Calculated properties

## W (space group Pm-3n), A15 structure, uniaxial tension along [110], all other stress components relaxed
DFT (r2SCAN) results
remark: past the first instability in r2SCAN
lateral strain ε_lat parallel to [001] at 17.5% axial extension: -2.6 %
lateral strain ε_lat parallel to [001] at 20% axial extension: -2.9 %
lateral strain ε_lat parallel to [001] at 22.5% axial extension: -3.2 %
lateral strain ε_lat parallel to [001] at 25% axial extension: -3.5 %

## V_O–H pair near the SiO2/GaN(1-100) heterointerface, 0.7 Å from interface 1 on the amorphous SiO2 side
DFT (r2SCAN) results
remark: one site in one model; a metastable level in HSE06; the passivant doesn't stay bonded at the defect; its depth differs with its charge; the same calculation in HSE06 missed its lab check
thermodynamic charge-state transition energy (+3/+2) from the valence band top of GaN: 0.44 eV